ferroelectric orthorhombic hafnium oxide, nearest-neighbor N_{O}–N_{O} pair, charge +3, spin 1/2, on the O site with 3 Hf at a mean 2.10 Å and the O site with 4 Hf at a mean 2.18 Å, about C1 symmetry, nucleus: O with 3 Hf at 1.96 to 2.12 Å, 3.06 Å from the atom with the most spin by r2SCAN on HSE06 geometries (remark: the electron may be partly the host's own) => net spin on the atom (in its Voronoi cell) 0.027 electrons
4H-silicon carbide (P63mc, no. 186), nearest-neighbor Sc_{Si}–Vac_{C} pair, 4H polytype, charge -2, spin 1/2, on the hexagonal site of C and the quasi-cubic site of Si, about Cs symmetry, nucleus: Si with 4 C at 1.87 to 1.89 Å, 5.83 Å from the atom with the most spin, mean of 2 alike by PBEsol on HSE06 geometries => net spin on the atom (in its Voronoi cell) 0.004 electrons
zinc-blende SiGe (F-43m), Au on Si's site, an ordered alloy, charge +1, spin 1, about C1 symmetry, nucleus: Si with 4 Ge at 2.38 to 2.42 Å, 3.98 Å from the atom with the most spin by PBEsol on HSE06 geometries (remark: the ground state is unsure) => net spin on the atom (in its Voronoi cell) 0.028 electrons
diamond-cubic germanium (Fd-3m, no. 227), point defect Pt_{Ge}, at the measured lattice, charge +1, spin 1/2, about C3v symmetry, nucleus: Pt with 4 Ge at 2.41 Å, part of the defect and with the most spin by DD-PBE0 on HSE06 geometries (remark: sensitive to the k-mesh) => net spin on the atom (in its Voronoi cell) 0.216 electrons